Simulation summary

Task: estimate the Stillinger-Weber (force field) result for CdHg2Zn2Se5 (R3m).
Answer: lowest q = 0 optical phonon frequency ν_opt (minus sign if imaginary) 30.65 cm-1

Task: estimate the SevenNet-0 (machine-learned potential) result for IrRu5 (Cmmm).
Answer: lowest q = 0 optical phonon frequency ν_opt (minus sign if imaginary) -114.9 cm-1

Task: estimate the PBEsol result for Hf4Zr2InBi2 (Amm2).
Answer: lowest q = 0 optical phonon frequency ν_opt (minus sign if imaginary) 61.34 cm-1

Task: estimate the SevenNet-0 (machine-learned potential) result for Sc3Pt2Ga (Immm).
Answer: lowest q = 0 optical phonon frequency ν_opt (minus sign if imaginary) 38.26 cm-1

Q: What does optB88-vdW give for TaNbC2 (P-6m2) (at 10 GPa)?
A: The lowest q = 0 optical phonon frequency ν_opt (minus sign if imaginary) is 161.6 cm-1.

Q: What does PBEsol give for YbPt3B2 (P6/mmm)?
A: The lowest q = 0 optical phonon frequency ν_opt (minus sign if imaginary) is -36.65 cm-1.

Q: What does PET-OMAD-S (machine-learned potential) give for Cs2Hg2S3 (C2/m)?
A: The lowest q = 0 optical phonon frequency ν_opt (minus sign if imaginary) is -32.83 cm-1.

Task: estimate the HSE06 result for BaZnPbGa2 (Imm2).
Answer: lowest q = 0 optical phonon frequency ν_opt (minus sign if imaginary) 35.91 cm-1

Task: estimate the vdW-DF2 result for Be2Sn2P3As (C2).
Answer: lowest q = 0 optical phonon frequency ν_opt (minus sign if imaginary) 95.11 cm-1

Task: estimate the PBEsol result for InAlPAs (Pmm2).
Answer: lowest q = 0 optical phonon frequency ν_opt (minus sign if imaginary) 75.76 cm-1

Q: What does MACE-MPA-0 (machine-learned potential) give for SrCaPb2Se4 (Imma)?
A: The lowest q = 0 optical phonon frequency ν_opt (minus sign if imaginary) is 34.89 cm-1.

Q: What does PBEsol give for Ba2PbWO6 (C2/m)?
A: The lowest q = 0 optical phonon frequency ν_opt (minus sign if imaginary) is 64.75 cm-1, the ε∞ (isotropic average) is 5.955 and the n_avg (long-wavelength limit, mean over directions) is 2.440.

Q: What does SevenNet-l3i5 (machine-learned potential) give for Fe5SnAl4 (P4/mmm)?
A: The lowest q = 0 optical phonon frequency ν_opt (minus sign if imaginary) is 73.50 cm-1.

Task: estimate the SevenNet-l3i5 (machine-learned potential) result for Hf3Co4Ge4 (Immm).
Answer: lowest q = 0 optical phonon frequency ν_opt (minus sign if imaginary) 49.98 cm-1

Q: What does PET-MAD-S 1.6 (machine-learned potential) give for Cs2ScAlF4Cl4 (I4/mmm)?
A: The lowest q = 0 optical phonon frequency ν_opt (minus sign if imaginary) is 53.99 cm-1.

Q: What does PBEsol give for Mn2IrNi3Ga2 (P-4m2)?
A: The lowest q = 0 optical phonon frequency ν_opt (minus sign if imaginary) is 123.9 cm-1.